Calculated properties

| Formula | Case | Theory | Remark | Specific resistance added to the clean boundary's [fΩ m²] | Specific resistance [fΩ m²] | Mean electron reflection probability [%] | Landauer conductance per area [×10¹⁵ S/m²] |
|---|---|---|---|---|---|---|---|
| W at the Sc site of the Σ3 (112) symmetric tilt grain boundary about [1-10] in L1₂ Al3Sc | segregant areal density 1.22 nm^-2 | PBEsol + Landauer transport | the same calculation in r2SCAN missed its lab check on pure metals' clean boundaries; may not be converged | 0.25 | 1.99 | 52.9 | 0.2662 |
| nickel at the symmetric [1-10] tilt boundary Σ3 (112) of fcc aluminum | interstitially segregated, 5.12 solute atoms per square nanometre | r2SCAN + Landauer transport | this method missed its lab check on pure metals' clean boundaries; may not be converged | 0.225 | 0.564 | 44.4 | 0.7873 |
| Co occupying Ti sites at the (101) twin plane in C54 TiSi2 | coverage of 2.49 solute atoms per nm², with c the longest axis and a the shortest | r2SCAN + Landauer transport | this method missed its lab check on pure metals' clean boundaries; may not be converged | 1.57 | 2.55 | 62.2 | 0.2435 |
| P at the Σ7 (321)[-111] symmetric tilt grain boundary in fcc Ir | substituting for Ir, 1.21 solute atoms per nm² | r2SCAN + Landauer transport | this method missed its lab check on pure metals' clean boundaries; may not be converged | 0.015 | 0.770 | 60.7 | 0.7877 |
| Ni solute at the (10-13)[1-210] STGB in hcp Ru | replacing Ru, 2.25 solute atoms per nm² | LAK + Landauer transport | the same calculation in r2SCAN missed its lab check on pure metals' clean boundaries; may not be converged | 0.047 | 0.365 | 39.2 | 1.073 |
| Mn in the core of the Σ5 (001) CSL twist boundary in bcc Mo | replacing Mo, 1.01 solute atoms per nm² | LDA + Landauer transport | the same calculation in r2SCAN missed its lab check on pure metals' clean boundaries; what a magnetic solute adds depends strongly on the functional; the functionals differ on the solute's moment; may not be converged; its magnetic state is unsure | 0.010 | 1.06 | 57.7 | 0.5452 |
| F at the Σ17 (410) symmetric tilt grain boundary about [001] in fcc Cu | replacing Cu, 3.79 solute atoms per nm² | r2SCAN + Landauer transport | this method missed its lab check on pure metals' clean boundaries; the solute changed the boundary's structure; may not be converged | 0.371 | 0.500 | 36.2 | 0.7242 |
| Co substituting for Al at the Σ5 (310)[001] symmetric tilt grain boundary in θ-CuAl2 | segregant areal density 1.1 nm^-2 | LAK + Landauer transport | the same calculation in r2SCAN missed its lab check on pure metals' clean boundaries; may include another fault beside the boundary; may not be converged | 0.132 | 0.656 | 37.4 | 0.5697 |
| Ag at the Σ5 (210)[001] symmetric tilt grain boundary in bcc W | substituting for W, 1.11 solute atoms per nm² | PBEsol + Landauer transport | the same calculation in r2SCAN missed its lab check on pure metals' clean boundaries; may not be converged | 0.090 | 1.42 | 57.1 | 0.4013 |
| Σ3 (111) symmetric tilt grain boundary about the [1-10] axis in CsCl-type RuAl, with W substituting for Al | segregant areal density 1.62 nm^-2 | r2SCAN + Landauer transport | this method missed its lab check on pure metals' clean boundaries; the solute hardly binds there; the solute's site lies off the boundary plane; may not be converged | -0.090 | 1.42 | 66.3 | 0.4677 |
| Σ7(321)[-111] symmetric tilt GB of CsCl-type NiAl with Mn replacing Al | segregant areal density 3.26 nm^-2 | r2SCAN + Landauer transport | this method missed its lab check on pure metals' clean boundaries; the functionals differ widely on the added resistance; what a magnetic solute adds depends strongly on the functional; may not be converged | 0.045 | 0.784 | 45.1 | 0.5747 |
| fcc Rh Σ3(111)[1-10] symmetric tilt GB (coherent twin) with Mg solute | replacing Rh, 3.2 solute atoms per nm² | LAK + Landauer transport | the same calculation in r2SCAN missed its lab check on pure metals' clean boundaries; may not be converged | 0.223 | 0.290 | 39.3 | 1.356 |